According to r2SCAN+rVV10, monoclinic IrSnTe₄ (No. 12) has a band center ε_5s − E_F of occupied Te states of -11.39 eV, a number of 5p electrons per tellurium atom in filled states of 4.1 and a band center ε_5p − E_F of occupied Te states of -3.10 eV.
According to r2SCAN+rVV10, tetragonal Bi₄GaSr₄ (No. 137) has a band center ε_6p − E_F of occupied Bi states of -1.28 eV.
According to r2SCAN+rVV10, CuGeSe3 (P21/m) has a band center ε_4p − E_F of occupied Se states of -3.33 eV.
According to r2SCAN, monoclinic Y₄CPS₂ (No. 10) has a band center ε_3p − E_F of occupied S states of -4.75 eV.
At the r2SCAN level, orthorhombic GaCu₅Se₆ (No. 42) shows a band center ε_4p − E_F of occupied Se states of -3.25 eV.
According to r2SCAN+rVV10, monoclinic ZrBaK₅As₄ (No. 9) has a band center ε_4s − E_F of occupied As states of -9.07 eV, a number of 4p electrons per arsenic atom in filled states of 4.4 and a band center ε_4p − E_F of occupied As states of -0.94 eV.
According to r2SCAN, orthorhombic Cu₂GeTe₂S (No. 44) has a band center ε_5s − E_F of occupied Te states of -11.72 eV, a number of 5p electrons per tellurium atom in filled states of 4.5, a band center ε_5p − E_F of occupied Te states of -3.22 eV, a number of 3p electrons per sulfur atom in filled states of 4.6 and a band center ε_3p − E_F of occupied S states of -4.51 eV.
According to r2SCAN+rVV10, monoclinic Sn₄Ag₃Se₈ (No. 12) has a band center ε_4p − E_F of occupied Se states of -3.27 eV.
At the r2SCAN level, cubic V₄SbS₈ (No. 216) shows a band center ε_3p − E_F of occupied S states of -3.73 eV.
At the r2SCAN+rVV10 level, rhombohedral GaNiTe (No. 166) shows a band center ε_5s − E_F of occupied Te states of -11.61 eV, a number of 5p electrons per tellurium atom in filled states of 4.1 and a band center ε_5p − E_F of occupied Te states of -3.52 eV.
At the r2SCAN+rVV10 level, monoclinic Bi₄SnIn₃ (No. 12) shows a band center ε_5p − E_F of occupied Sn states of -2.95 eV, a number of 6s electrons per bismuth atom in filled states of 1.8, a band center ε_6s − E_F of occupied Bi states of -10.73 eV, a number of 6p electrons per bismuth atom in filled states of 3.0 and a band center ε_6p − E_F of occupied Bi states of -2.72 eV.
At the r2SCAN+rVV10 level, Sr2GeAsP (P21/m) shows a band center ε_4p − E_F of occupied As states of -2.29 eV, a number of 3p electrons per phosphorus atom in filled states of 4.1 and a band center ε_3p − E_F of occupied P states of -2.94 eV.
According to r2SCAN+rVV10, monoclinic La₆Ge₂SiTe₃ (No. 12) has a band center ε_4p − E_F of occupied Ge states of -0.75 eV, a number of 3p electrons per silicon atom in filled states of 3.2, a band center ε_3p − E_F of occupied Si states of -0.75 eV, a number of 5s electrons per tellurium atom in filled states of 1.6, a band center ε_5s − E_F of occupied Te states of -11.16 eV and a number of 5p electrons per tellurium atom in filled states of 4.5.
According to r2SCAN+rVV10, monoclinic Cu₂CeBa₂Te₅ (No. 12) has a band center ε_3d − E_F of occupied Cu states of -2.26 eV, a number of 5s electrons per tellurium atom in filled states of 1.8, a band center ε_5s − E_F of occupied Te states of -10.62 eV, a number of 5p electrons per tellurium atom in filled states of 4.9 and a band center ε_5p − E_F of occupied Te states of -2.20 eV.
According to r2SCAN+rVV10, monoclinic HfSc₅Sb₆ (No. 12) has a band center ε_5p − E_F of occupied Sb states of -2.98 eV.
At the r2SCAN level, tetragonal CaY₂CBi (No. 123) shows a band center ε_6p − E_F of occupied Bi states of -3.39 eV.